First-principles data

Compound & System & Theory & Remark & Oxygen-17 quadrupolar coupling C_Q [MHz] \\
\hline
low-density non-crystalline InGaZnO4 (mass density 5.24 g/cm³) & O atom (bonded to 1 In, 1 Ga and 1 Zn at 1.86 to 2.15 Å), pristine, quenched model 7 & r²SCAN with semicore states & such values missed their lab check; a learned potential made the glass & 3.36 \\